DFT results

Task: estimate the r2SCAN result for SnGeSiO$_6$ (P312).
Answer: in-plane electron effective mass m*$_{ab}$ 0.30 m_0 and electron mass parallel to the c-axis 0.28 m_0

Task: estimate the r2SCAN result for anatase HfO$_2$ (I4$_1$/amd).
Answer: average QTAIM atomic volume of Hf 10.3 Å^3 and average QTAIM atomic volume of O 15.9 Å^3